Compound & Space group & System & Method & Result \\
\hline
Mn$_{2}$CuCoSnGe & P$\bar{6}$m2, No. 187 & 1/1 superlattice & DFT (PBE) & ρ 8.266 g/cc; nearest-neighbor distance averaged over all atoms 2.501 Å; length of lattice vector a 4.255 Å; cell parameter along the c axis 5.429 Å; average distance from Ge to its 11 nearest neighbors 2.678 Å; average distance from Sn to its 11 nearest neighbors 2.711 Å \\
Zn$_{2}$AlInP$_{2}$S$_{2}$ & R3m, No. 160 & 2/2 superlattice & DFT (PBEsol) & ρ 3.911 g/cc; nearest-neighbor distance averaged over all atoms 2.347 Å; length of lattice vector a 3.919 Å; cell parameter along the c axis 76.35 Å; average distance from In to its 4 nearest neighbors 2.471 Å; average distance from Al to its 4 nearest neighbors 2.357 Å \\
AlGaPAs & R3m & 1 + 1 superlattice & DFT (PBEsol) & ρ 3.915 g/cc; nearest-neighbor distance averaged over all atoms 2.387 Å; length of lattice vector a 3.931 Å; cell parameter along the c axis 19.26 Å; average distance from Al to its 4 nearest neighbors 2.410 Å; average distance from Ga to its 4 nearest neighbors 2.406 Å \\
ScAlIn2N4 & P2/c & 2 + 2 superlattice & DFT (PBE) & ρ 6.439 g/cc; nearest-neighbor distance averaged over all atoms 2.175 Å; length of lattice vector a 5.516 Å; unit-cell edge length b 6.414 Å; cell parameter along the c axis 5.519 Å; β angle of the conventional unit cell 109.1 degrees \\